Computed values

Q: What does DFT (PBEsol) give for lithium indium diselenide (P-4m2)?
A: The ΔH_f is -0.83 eV per atom.

Task: estimate the PET-OMat-S (machine-learned potential) result for InGaPAs (R3m) (+1% biaxial strain parallel to (0001), zero out-of-plane strain) (remark: without LO-TO splitting).
Answer: highest optical phonon frequency at Γ 320 1/cm